Calculated properties

Crystal & System & Theory & Remark & Result \\
\hline
the gas-phase protolysis InCp + HCl → InCl + CpH & - & ωB97M-V//ωB97X-D3(BJ) & this method missed its lab check on activation energies & activation enthalpy at 298 K (from separated reactants, singlet path) 42.0 kJ/mol \\
the gas-phase ligand exchange AlH(CH3)2 + GeH4 → AlH2(CH3) + GeH3CH3 & - & CCSD(T)//ωB97X-D3(BJ) & not checked against measurements; its basis overbinds saddles with such heavy atoms, so the barrier is probably too low & activation enthalpy at 298 K (from separated reactants, singlet path) 114.5 kJ/mol \\
gas-phase protolysis Ti(CH₃CH(CH₃)O)4 + HCl → Ti(CH₃CH(CH₃)O)3Cl + CH₃CH(CH₃)OH & - & ωB97M-V//ωB97X-D3(BJ) & this method missed its lab check on activation energies; the saddle lies below the separated products & activation enthalpy at 298 K (from separated reactants, singlet path) -30.5 kJ/mol \\
gas-phase ligand-exchange reaction PtH(CH₃)(CO)₂ + BH₃ → PtH₂(CO)₂ + BH₂CH₃ & - & PW6B95-D3(BJ)//ωB97X-D3(BJ) & not checked against measurements & activation enthalpy at 298 K (from separated reactants, singlet path) -3.6 kJ/mol \\
gas-phase reaction W(NH₂)Cl₄ + NH₃ → W(NH₂)₂Cl₃ + HCl & - & CCSD(T)//ωB97X-D3(BJ) & the same calculation in ωB97M-V missed its lab check on activation energies; strong spin-orbit coupling is left out; its basis overbinds saddles with such heavy atoms, so the barrier is probably too low & activation enthalpy at 298 K (from separated reactants, doublet path) 19.8 kJ/mol \\
gas-phase reaction SiHI₂OH + H₂O → SiI₂(OH)₂ + H₂ & - & r2SCAN-D4//ωB97X-D3(BJ) & the same calculation in ωB97M-V missed its lab check on activation energies & activation enthalpy at 298 K (from separated reactants, singlet path) 113.4 kJ/mol \\
gas-phase reaction Hf(CH3)2Cp2 + cyclo[OSiH2OSiH2OSiH2OSiH2] → Hf(OSiH2OSiH2OSiH2OSiH2(cyclo[CHCHCHCHCH]))(CH3)2Cp & second reactant: a molecular model of a siloxane ring of four Si; surface modeled: silica & r2SCAN-D4//ωB97X-D3(BJ) & not checked against measurements; another of the model's groups binds in the highest saddle, which may lie too low & activation enthalpy at 298 K (from separated reactants, singlet path) 148.1 kJ/mol \\
gas-phase ligand exchange TiH(CH3)Cp2 + SiH4 → TiH2Cp2 + SiH3CH3 & - & ωB97M-V//ωB97X-D3(BJ) & not checked against measurements & activation enthalpy at 298 K (from separated reactants, singlet path) 69.2 kJ/mol \\
gas-phase ligand-exchange reaction SiCl₃CH₂CH₃ + Zn(C₂H₅)₂ → SiCl₂(CH₂CH₃)₂ + Zn(C₂H₅)Cl & - & PBE0-D3(BJ)//ωB97X-D3(BJ) & not checked against measurements & activation enthalpy at 298 K (from separated reactants, singlet path) 84.3 kJ/mol \\
the gas-phase abstraction Pt(CH3)2(CO)2 + Cl → Pt(CH2)(CH3)(CO)2 + HCl & - & r2SCAN-D4//ωB97X-D3(BJ) & the same calculation in ωB97M-V missed its lab check on activation energies; the saddle lies below the separated products & activation enthalpy at 298 K (from separated reactants, doublet path) -59.1 kJ/mol \\
gas-phase protonolysis RuOF₄ + CH₃CH(CH₃)OH → RuO(CH₃CH(CH₃)O)F₃ + HF & - & r2SCAN-D4//ωB97X-D3(BJ) & the same calculation in ωB97M-V missed its lab check on activation energies & activation enthalpy at 298 K (from separated reactants, singlet path) -35.0 kJ/mol \\
the gas-phase ligand exchange Sn(C2H5)(CH3)3 + Zn(C2H5)2 → Sn(C2H5)2(CH3)2 + Zn(C2H5)(CH3) & - & PBE0-D3(BJ)//ωB97X-D3(BJ) & not checked against measurements & activation enthalpy at 298 K (from separated reactants, singlet path) 122.6 kJ/mol \\
insertion reaction SiCl₄ + SiHCl → SiHCl₂SiCl₃ in the gas phase & - & PW6B95-D3(BJ)//ωB97X-D3(BJ) & the same calculation in ωB97M-V missed its lab check on activation energies & activation enthalpy at 298 K (from separated reactants, singlet path) 4.8 kJ/mol \\
gas-phase reaction SiBr₃F + HF → SiBr₂F₂ + HBr & - & PW6B95-D3(BJ)//ωB97X-D3(BJ) & the same calculation in ωB97M-V missed its lab check on activation energies & activation enthalpy at 298 K (from separated reactants, singlet path) 104.5 kJ/mol \\
gas-phase ligand exchange Mo(allyl)Cp(CO)2 + SiH₂Cl₂ = MoHCp(CO)2 + SiHCl₂CH₂CHCH₂ & - & PBE0-D3(BJ)//ωB97X-D3(BJ) & not checked against measurements; the saddle lies below the separated products; part of the path wasn't followed, so the barrier may be higher & activation enthalpy at 298 K (from separated reactants, singlet path) 133.0 kJ/mol \\
the gas-phase silylation Mo(CH2CHCH2)4 + Si2H6 → Mo(CH2CHCH2)3(SiH3) + SiH3CH2CHCH2 & - & ωB97M-V//ωB97X-D3(BJ) & not checked against measurements; part of the path wasn't followed, so the barrier may be higher & activation enthalpy at 298 K (from separated reactants, singlet path) 188.6 kJ/mol \\
the gas-phase abstraction Pt(CH3)2(CO)2 + OH → Pt(CH2)(CH3)(CO)2 + H2O & - & PBE0-D3(BJ)//ωB97X-D3(BJ) & the same calculation in ωB97M-V missed its lab check on activation energies & activation enthalpy at 298 K (from separated reactants, doublet path) -15.5 kJ/mol \\
the gas-phase ligand exchange SiHCl(CH3)2 + AlH3 → SiH2ClCH3 + AlH2(CH3) & - & CCSD(T)//ωB97X-D3(BJ) & not checked against measurements & activation enthalpy at 298 K (from separated reactants, singlet path) 83.5 kJ/mol \\
gas-phase ligand-exchange reaction GaH(C₂H₅)₂ + SiH₄ → GaH₂(C₂H₅) + SiH₃CH₂CH₃ & - & ωB97M-V//ωB97X-D3(BJ) & not checked against measurements & activation enthalpy at 298 K (from separated reactants, singlet path) 108.4 kJ/mol \\
gas-phase oxidative addition IrCp + H2O → IrHCp(OH) & - & PBE0-D3(BJ)//ωB97X-D3(BJ) & the same calculation in ωB97M-V missed its lab check on activation energies; strong spin-orbit coupling is left out & activation enthalpy at 298 K (from separated reactants, singlet path) -61.4 kJ/mol \\
gas-phase reaction WO₂Cl₂ + (CH₃)₂NNH₂ → WO₂(CH₃N(CH₃)NH)Cl + HCl & - & ωB97M-V//ωB97X-D3(BJ) & this method missed its lab check on activation energies & activation enthalpy at 298 K (from separated reactants, singlet path) 7.3 kJ/mol \\
gas-phase reaction Al(C₂H₅)(OH)₂ + H₂O → Al(OH)₃ + C₂H₆ & - & PBE0-D3(BJ)//ωB97X-D3(BJ) & the same calculation in ωB97M-V missed its lab check on activation energies & activation enthalpy at 298 K (from separated reactants, singlet path) -14.1 kJ/mol \\
the gas-phase protolysis Ru(C2H5)Cp(CO)2 + CH3CH2OH → Ru(CH3CH2O)Cp(CO)2 + C2H6 & - & PBE0-D3(BJ)//ωB97X-D3(BJ) & the same calculation in ωB97M-V missed its lab check on activation energies & activation enthalpy at 298 K (from separated reactants, singlet path) 195.3 kJ/mol \\
the gas-phase protolysis SiFI3 + HI → SiI4 + HF & - & r2SCAN-D4//ωB97X-D3(BJ) & the same calculation in ωB97M-V missed its lab check on activation energies & activation enthalpy at 298 K (from separated reactants, singlet path) 177.3 kJ/mol \\